DFT results

crystal & symmetry & theory & p-type pinning level E_pin − E_VBM [eV] & n-type doping limit below the conduction band minimum [eV] \\
\hline
Ga2SbP & Pna2_1 & the study of doping limits (r2SCAN+rVV10, against HSE06's band edges) & -0.91 & -0.06 \\
MgZnO2 & P4/mmm & the study of doping limits (r2SCAN, against HSE06's band edges) & 0.18 & 0.26 \\